Computed values

When an O atom (bonded to 3 In and 1 Zn; 3.11 Å from the defect) at an O vacancy holding one H (charge -1; as H on metal; the missing O was bonded to 3 In and 1 Zn; nearest metals In at 1.9 Å, In at 2.2 Å, In at 2.2 Å, In at 2.4 Å and Zn at 2.9 Å) in a-In–Ga–Zn–O with cation ratio In:Ga:Zn = 4:2:3 is calculated with r2SCAN (remark: not checked against measurements; a learned potential made the glass; it may ionize in a larger cell; metals trap two of the electrons, and in HSE06 such forms are almost never as stable as charge +1; without the cell's charged background, about 0.2 eV higher per unit of positive charge; with the core hole its sign may differ), the O 1s binding energy shift in the initial-state approximation, relative to the O mean in the pristine film is -0.11 eV and the change in the atom's initial-state O 1s binding energy on introducing the defect is 0.07 eV. When an In atom (neighbours O at 2.14, 2.16, 2.31 and 2.43 Å; nearest metal Zn at 3.01 Å; 2.47 Å from the defect) with the most spin in its sphere at an O vacancy holding one H (charge 0; as H on metal; the missing O was bonded to 1 In, 1 Ga and 1 Zn; nearest metals Ga at 1.8 Å, Zn at 2.1 Å, In at 2.5 Å, Zn at 2.7 Å and Zn at 3.2 Å) in InGaZnO4 (amorphous) is calculated with HSE06 on r²SCAN geometries (remark: a learned potential made the glass; it may ionize in a larger cell; this form is never the stable one in HSE06), the s-projected atomic spin population (PAW sphere) is 0.217 electrons, the on-site p spin magnetisation within the PAW radius is 0.055 electrons and the n_d↑ − n_d↓ in the atom's PAW sphere is 0.007 electrons. We ran ωB97X-D3(BJ) on gaseous WI2⁺ (quartet, cation of: tungsten diiodide) and found that its W–I interatomic distance (central atom to ligand) is 2.486 angstrom and its I–W–I interatomic angle is 141 °. We ran r²SCAN + a Boltzmann size-effect model on NbRh3 (space group Pm-3m) ((001) top surface, current in that plane and perpendicular to [100], single crystal with fully diffuse surfaces) (remark: not checked against measurements; its bulk resistivity comes from a calculation that missed its lab check) and found that its 295 K resistivity of a square nanowire, 5 nm × 5 nm cross-section is 26.9 uOhm cm, its 295 K resistivity of a square nanowire, 10 nm × 10 nm cross-section is 17.7 uOhm cm and its 295 K resistivity of a square nanowire, 20 nm × 20 nm cross-section is 13.0 uOhm cm. When the surface reaction Ta(CH3CH(CH2)CH3)I4(ads) → TaI4(ads) + CH3CH(CH2)CH3(ads) on Al-terminated Al3Ta(110) is calculated with RPBE//rev-vdW-DF2 (remark: this method puts whole depositions too far uphill), the energy of reaction with all species adsorbed separately is -1.45 eV. We ran RPBE//rev-vdW-DF2 on CH3CC on W(110) (remark: the same calculation in rev-vdW-DF2 missed its lab check) and found that its E_f (vs. CH4(g), H2(g)) is 2.05 eV. When the point defect Fe_i in 4H-SiC (4H polytype, neutral, 2 unpaired electrons) is calculated with r2SCAN, the iron–silicon separation for the 5th to 6th closest neighbouring silicon atoms is 2.29 angstrom. When aqueous-phase Ti–O bond breaking by the HF2⁻ anion in titanium silicate modeled by the Ti(OH)3-OSi(OH)3 cluster (3 further explicit waters, etchant at 1 mol/L, a path on which the metal first binds the new group) is calculated with PBE0-D3(BJ)/SMD//B3LYP-D4 (remark: this method missed its lab check; includes the metal's uptake of water; the metal may hold too few waters; forms with a further bridge, which can be much lower, were left out), the Gibbs free energy of the third intermediate (bond intact, new non-water ligand on the metal) relative to the separated reactants at 25 °C is -22.6 kJ mol⁻¹, the Gibbs free energy of the fourth transition state (Ti-O bond cleavage) relative to the separated reactants at 25 °C is -18.7 kJ mol⁻¹ and the Gibbs energy ΔG of the post-reactive complex relative to the reactants at infinite separation (25 °C) is -35.5 kJ mol⁻¹. We ran LAK on r²SCAN geometries on an O atom (neighbours Ga at 1.89 Å (which has 5 O), In at 2.16 Å (5 O), In at 2.22 Å (6 O), In at 2.25 Å (5 O); 3.89 Å from the defect) at an O vacancy (charge +2; the missing O was bonded to 1 In and 2 Ga; nearest metals Ga at 2.1 Å, In at 2.3 Å, Ga at 2.8 Å, In at 3.4 Å and Ga at 3.4 Å) in amorphous indium-gallium oxide (3:1 In:Ga) (remark: such values missed their lab check; a learned potential made the glass; includes a lasting rearrangement of the glass) and found that its electric quadrupole coupling constant C_Q of the O-17 nucleus is -2.13 MHz and its quadrupole asymmetry parameter η is 0.61. When the gas-phase dissociation NEt3 → CH3CH2N(CH2CH2)CH2CH3 + H (parent molecule: triethylamine) is calculated with CCSD(T)//ωB97X-D3(BJ) (remark: not checked against measurements), the bond dissociation energy (BDE) at 0 K is 4.28 eV. We ran r²SCAN+rVV10 on a rearranged form of amorphous Si3N4 with NH2 and NH, after adsorbing 5.2 HCl per nm² (1.16 nm² cell) (remark: a rebuilt layer, which a real surface needn't reach; from a provisional projection; one patch of a glass that a learned potential made) and found that its mean ICOHP in the starting surface of the nitrogen–silicon back bonds that remain intact, surface N subsequently bonded to 1 added H is -8.54 eV and its final-state average ICOHP of the unbroken back bonds to Si of surface N atoms having 1 added H neighbors is -8.47 eV. When the point defect F_i in rutile SnO2 (space group P42/mnm) is calculated with HSE06 (remark: a lower state may be missing; a further charge may be stable; this method missed its lab check), the lowest stable charge state is -1 e.